Computed values

Ag9GaAl2 [P4/mmm, No. 123] by r2SCAN => V_zz at the Ga nucleus 0.65 ×10²¹ V/m², (V_xx − V_yy)/V_zz at the Ga site 0.00, Ga quadrupolar coupling constant C_Q (absolute value) 2.71 MHz, max. NQR freq. (Ga) 1.35 MHz, V_zz at the Al nucleus 0.09 ×10²¹ V/m², (V_xx − V_yy)/V_zz at the Al site 0.00
InVBr4 [C2/m, No. 12] by r2SCAN+U+rVV10 => V_zz at the In nucleus -3.91 ×10²¹ V/m², (V_xx − V_yy)/V_zz at the In site 0.49, In quadrupolar coupling constant C_Q (absolute value) 72.9 MHz, max. NQR freq. (In) 11.9 MHz, V_zz at the V nucleus 0.48 ×10²¹ V/m², (V_xx − V_yy)/V_zz at the V site 0.91
KHgAsSe3 [P2_1/m, No. 11] by r2SCAN+rVV10 => V_zz at the K nucleus -0.81 ×10²¹ V/m², (V_xx − V_yy)/V_zz at the K site 0.04, K quadrupolar coupling constant C_Q (absolute value) 1.18 MHz, max. NQR freq. (K) 0.589 MHz, V_zz at the As nucleus -12.0 ×10²¹ V/m², (V_xx − V_yy)/V_zz at the As site 0.19
TaWMo2 [P4/mmm, No. 123] by r2SCAN => V_zz at the Ta nucleus 4.34 ×10²¹ V/m², (V_xx − V_yy)/V_zz at the Ta site 0.00, Ta quadrupolar coupling constant C_Q (absolute value) 333 MHz, max. NQR freq. (Ta) 71.4 MHz, V_zz at the W nucleus -4.89 ×10²¹ V/m², (V_xx − V_yy)/V_zz at the W site 0.00
Ba3NiC4 [C2/m, No. 12] by r2SCAN => V_zz at the Ni nucleus -7.10 ×10²¹ V/m², (V_xx − V_yy)/V_zz at the Ni site 0.04, Ni quadrupolar coupling constant C_Q (absolute value) 27.8 MHz, max. NQR freq. (Ni) 13.9 MHz
Au2Sb3Xe2F19 [P-1] by r2SCAN+rVV10 => V_zz at the Xe nucleus 86.8 ×10²¹ V/m², (V_xx − V_yy)/V_zz at the Xe site 0.06, Xe quadrupolar coupling constant C_Q (absolute value) 239 MHz, max. NQR freq. (Xe) 120 MHz
Ag2TeSe3 [Immm, No. 71] by r2SCAN => V_zz at the Ag nucleus 0.66 ×10²¹ V/m², (V_xx − V_yy)/V_zz at the Ag site 0.61, V_zz at the Te nucleus -23.4 ×10²¹ V/m², (V_xx − V_yy)/V_zz at the Te site 0.00
RbTl2Zn2F7 [I4/mmm, No. 139] by r2SCAN => V_zz at the Zn nucleus -1.72 ×10²¹ V/m², (V_xx − V_yy)/V_zz at the Zn site 0.00, Zn quadrupolar coupling constant C_Q (absolute value) 5.07 MHz, max. NQR freq. (Zn) 1.52 MHz
Zr2Co3Ge [R-3m] by r2SCAN => V_zz at the Zr nucleus 3.51 ×10²¹ V/m², (V_xx − V_yy)/V_zz at the Zr site 0.00, Zr quadrupolar coupling constant C_Q (absolute value) 14.9 MHz, max. NQR freq. (Zr) 4.48 MHz, V_zz at the Co nucleus -1.20 ×10²¹ V/m², (V_xx − V_yy)/V_zz at the Co site 0.00
SrIrCu [Imma, No. 74] by r2SCAN => V_zz at the Sr nucleus -3.26 ×10²¹ V/m², (V_xx − V_yy)/V_zz at the Sr site 0.96, Sr quadrupolar coupling constant C_Q (absolute value) 24.0 MHz, max. NQR freq. (Sr) 3.69 MHz, V_zz at the Cu nucleus -6.87 ×10²¹ V/m², (V_xx − V_yy)/V_zz at the Cu site 0.16
CsTlO [C2/m, No. 12] by r2SCAN+rVV10 => V_zz at the Cs nucleus 5.58 ×10²¹ V/m², (V_xx − V_yy)/V_zz at the Cs site 0.74, Cs quadrupolar coupling constant C_Q (absolute value) 0.463 MHz, max. NQR freq. (Cs) 0.093 MHz, V_zz at the Tl nucleus -32.8 ×10²¹ V/m², (V_xx − V_yy)/V_zz at the Tl site 0.32
NbNi6Zn5 [P2/m, No. 10] by r2SCAN => V_zz at the Nb nucleus 1.50 ×10²¹ V/m², (V_xx − V_yy)/V_zz at the Nb site 0.28, Nb quadrupolar coupling constant C_Q (absolute value) 11.6 MHz, max. NQR freq. (Nb) 1.92 MHz
LiSr4Tl3 [R-3m, No. 166] by r2SCAN => V_zz at the Li nucleus -0.01 ×10²¹ V/m²
Cs2CaZnBi2 [Ibam, No. 72] by r2SCAN+rVV10 => V_zz at the Cs nucleus -4.60 ×10²¹ V/m², (V_xx − V_yy)/V_zz at the Cs site 0.39, Cs quadrupolar coupling constant C_Q (absolute value) 0.382 MHz, max. NQR freq. (Cs) 0.080 MHz, V_zz at the Ca nucleus 2.57 ×10²¹ V/m², (V_xx − V_yy)/V_zz at the Ca site 0.35
CsNpF8 [P4/nmm, No. 129] by r2SCAN => V_zz at the Cs nucleus 4.56 ×10²¹ V/m², (V_xx − V_yy)/V_zz at the Cs site 0.00, Cs quadrupolar coupling constant C_Q (absolute value) 0.378 MHz, max. NQR freq. (Cs) 0.081 MHz, V_zz at the Np nucleus 68.0 ×10²¹ V/m², (V_xx − V_yy)/V_zz at the Np site 0.00
Zr3RhPt2Zn3 [P-62m] by r2SCAN => V_zz at the Zr nucleus -3.52 ×10²¹ V/m², (V_xx − V_yy)/V_zz at the Zr site 0.45, Zr quadrupolar coupling constant C_Q (absolute value) 15.0 MHz, max. NQR freq. (Zr) 4.33 MHz, V_zz at the Rh nucleus 7.63 ×10²¹ V/m², (V_xx − V_yy)/V_zz at the Rh site 0.00